{"formula": "clean Al(111)", "case": "N atom (bonded to 2 C and Si, and to Al of the surface) of intact adsorbed SiMe2(NMe2)2, coverage 0.91 × 10¹⁴ cm⁻²", "xc": "r²SCAN ΔSCF on r²SCAN+rVV10 geometries", "remark": "its lab check passed, but had no case like this; the hole is probably overscreened in this small cell", "N 1s binding energy (referenced to the Fermi level, calibrated to one measured line) [eV]": 400.07}
{"formula": "incoming I atom adsorbed on Ru(0001) with 9.8 O per nm² already on the surface", "case": "slab cell with a surface area of 1.02 nm²", "xc": "r²SCAN+rVV10//rev-vdW-DF2", "remark": "the same calculation in rev-vdW-DF2 missed its lab check on clean surfaces", "adsorption energy E_ads (negative = bound) [eV]": -3.20, "coverage-induced change in adsorption energy from the clean surface (positive if weaker) [eV]": 0.70}
{"formula": "(Mg, W):HfO2, antipolar orthorhombic Pbca, Mg/(all cations) = 6.25%, W/(all cations) = 6.25%", "case": "zero external stress, random alloy modelled by one Hf28Mg2W2O64 SQS", "xc": "LDA", "remark": "not checked against measurements", "smallest of the three pseudocubic lattice parameters [angstrom]": 4.930, "intermediate edge length of the pseudocubic cell [angstrom]": 4.990, "longest pseudocubic axis [angstrom]": 5.158}
{"formula": "1T-HfS2", "case": "cobalt interstitial defect", "xc": "r²SCAN+rVV10", "minimum Co–S interatomic distance in charge state +2 [angstrom]": 2.50, "minimum Co–S interatomic distance in charge state +1 [angstrom]": 2.51, "minimum Co–S interatomic distance in charge state -1 [angstrom]": 2.18}